Computed values

gaseous GaC4Cl2H10N in the saturated vapor over solid Ga2(NHtBu)2Cl4, molecular crystal, space group P21/c, 2 formula units per primitive cell / PBE0-D4//rev-vdW-DF2 (remark: the same calculation in rev-vdW-DF2 missed its lab check on differences between like compounds; melting and decomposition are ignored; this method overstates metal-organics' vapor pressures, on average over tenfold; a very soft mode may overstate the entropy and pressure) / equilibrium mole fraction at the temperature corresponding to a vapor pressure of 1 mmHg 5.5e-09
gaseous Ti2(OiPr)4Cl4 in the saturated vapor over solid Ti2(OiPr)4Cl4, molecular crystal, space group P21/c, 2 formula units per primitive cell / rev-vdW-DF2 (remark: this method missed its lab check on differences between like compounds; melting and decomposition are ignored; this method overstates metal-organics' vapor pressures, on average over tenfold; a very soft mode may overstate the entropy and pressure; this functional's sublimation energies depend on the pseudopotentials) / equilibrium mole fraction at the temperature corresponding to a vapor pressure of 1 mmHg 1.8e-07